First-principles data

NiVF4 in Cmmm, No. 65, start: HSE06 by spin-polarised G0W0@HSE06 (with PBE+U's spin-orbit coupling added) -> QP band gap E_g (G0W0/HSE06, with SOC) 5.05 eV, exchange splitting of the conduction band minimum from G0W0 on top of HSE06 including spin-orbit coupling 0.07 eV, E(lowest empty d) − E_CBM (G₀W₀/HSE06 + SOC) 0.20 eV
NaLiMnO2 in P-4m2, No. 115, start: HSE06 by spin-polarised G0W0@HSE06 (with PBE+U's spin-orbit coupling added) -> QP band gap E_g (G0W0/HSE06, with SOC) 3.17 eV, exchange splitting of the conduction band minimum from G0W0 on top of HSE06 including spin-orbit coupling 0.00 eV, E(lowest empty d) − E_CBM (G₀W₀/HSE06 + SOC) 3.20 eV
CuFeF6 in R-3, No. 148, start: HSE06 by spin-polarised G0W0@HSE06 (with PBE+U's spin-orbit coupling added) -> QP band gap E_g (G0W0/HSE06, with SOC) 4.41 eV, exchange splitting of the conduction band minimum from G0W0 on top of HSE06 including spin-orbit coupling 2.48 eV, E(lowest empty d) − E_CBM (G₀W₀/HSE06 + SOC) 0.00 eV
rock-salt MnO, start: HSE06 by spin-polarised G0W0@HSE06 (with PBEsol+U's spin-orbit coupling added) -> QP band gap E_g (G0W0/HSE06, with SOC) 3.72 eV, exchange splitting of the conduction band minimum from G0W0 on top of HSE06 including spin-orbit coupling 0.00 eV, E(lowest empty d) − E_CBM (G₀W₀/HSE06 + SOC) 2.02 eV
CoF2 in I-42d, No. 122, start: HSE06 by spin-polarised G0W0@HSE06 (with PBE+U's spin-orbit coupling added) -> QP band gap E_g (G0W0/HSE06, with SOC) 7.25 eV, exchange splitting of the conduction band minimum from G0W0 on top of HSE06 including spin-orbit coupling 0.00 eV, E(lowest empty d) − E_CBM (G₀W₀/HSE06 + SOC) 2.22 eV
CdMn2O3 in Cc, No. 9, start: HSE06 by spin-polarised G0W0@HSE06 (with PBE+U's spin-orbit coupling added) -> QP band gap E_g (G0W0/HSE06, with SOC) 1.81 eV, exchange splitting of the conduction band minimum from G0W0 on top of HSE06 including spin-orbit coupling 0.00 eV, E(lowest empty d) − E_CBM (G₀W₀/HSE06 + SOC) 4.78 eV
KCdCrO3 in P3m1, No. 156, start: HSE06 by spin-polarised G0W0@HSE06 (with PBE+U's spin-orbit coupling added) -> QP band gap E_g (G0W0/HSE06, with SOC) 4.03 eV, exchange splitting of the conduction band minimum from G0W0 on top of HSE06 including spin-orbit coupling 0.12 eV, E(lowest empty d) − E_CBM (G₀W₀/HSE06 + SOC) 0.42 eV
CrSbO4 in I41md, No. 109, start: HSE06 by spin-polarised G0W0@HSE06 (with PBE+U's spin-orbit coupling added) -> QP band gap E_g (G0W0/HSE06, with SOC) 3.30 eV, exchange splitting of the conduction band minimum from G0W0 on top of HSE06 including spin-orbit coupling 0.00 eV, E(lowest empty d) − E_CBM (G₀W₀/HSE06 + SOC) 1.39 eV
rutile MnF2, start: HSE06 by spin-polarised G0W0@HSE06 (with PBE+U's spin-orbit coupling added) -> QP band gap E_g (G0W0/HSE06, with SOC) 7.22 eV, exchange splitting of the conduction band minimum from G0W0 on top of HSE06 including spin-orbit coupling 0.00 eV, E(lowest empty d) − E_CBM (G₀W₀/HSE06 + SOC) 2.71 eV
MnB2O4 in I-4, No. 82, start: HSE06 by spin-polarised G0W0@HSE06 (with PBE+U's spin-orbit coupling added) -> QP band gap E_g (G0W0/HSE06, with SOC) 7.62 eV, exchange splitting of the conduction band minimum from G0W0 on top of HSE06 including spin-orbit coupling 0.00 eV, E(lowest empty d) − E_CBM (G₀W₀/HSE06 + SOC) 0.63 eV
tetragonal KCrF3, start: HSE06 by spin-polarised G0W0@HSE06 (with PBEsol+U's spin-orbit coupling added) -> QP band gap E_g (G0W0/HSE06, with SOC) 5.38 eV, exchange splitting of the conduction band minimum from G0W0 on top of HSE06 including spin-orbit coupling 0.00 eV, E(lowest empty d) − E_CBM (G₀W₀/HSE06 + SOC) 1.10 eV
rhombohedral La2CoMnO6, start: HSE06 by spin-polarised G0W0@HSE06 (with PBEsol+U's spin-orbit coupling added) -> QP band gap E_g (G0W0/HSE06, with SOC) 2.62 eV, exchange splitting of the conduction band minimum from G0W0 on top of HSE06 including spin-orbit coupling 0.42 eV, E(lowest empty d) − E_CBM (G₀W₀/HSE06 + SOC) 0.00 eV
AgMnF3 in R-3c, No. 167, start: HSE06 by spin-polarised G0W0@HSE06 (with PBE+U's spin-orbit coupling added) -> QP band gap E_g (G0W0/HSE06, with SOC) 4.78 eV, exchange splitting of the conduction band minimum from G0W0 on top of HSE06 including spin-orbit coupling 0.00 eV
CdMnO2 in I-42d, No. 122, start: HSE06 by spin-polarised G0W0@HSE06 (with PBE+U's spin-orbit coupling added) -> QP band gap E_g (G0W0/HSE06, with SOC) 1.58 eV, exchange splitting of the conduction band minimum from G0W0 on top of HSE06 including spin-orbit coupling 0.00 eV, E(lowest empty d) − E_CBM (G₀W₀/HSE06 + SOC) 5.52 eV
NiO in Fm-3m, No. 225, start: HSE06 by spin-polarised G0W0@HSE06 (with PBE+U's spin-orbit coupling added) -> QP band gap E_g (G0W0/HSE06, with SOC) 5.00 eV, exchange splitting of the conduction band minimum from G0W0 on top of HSE06 including spin-orbit coupling 0.00 eV, E(lowest empty d) − E_CBM (G₀W₀/HSE06 + SOC) 0.53 eV
AgCoF3 in R-3c, No. 167, start: HSE06 by spin-polarised G0W0@HSE06 (with PBEsol+U's spin-orbit coupling added) -> QP band gap E_g (G0W0/HSE06, with SOC) 4.57 eV, exchange splitting of the conduction band minimum from G0W0 on top of HSE06 including spin-orbit coupling 0.00 eV, E(lowest empty d) − E_CBM (G₀W₀/HSE06 + SOC) 3.01 eV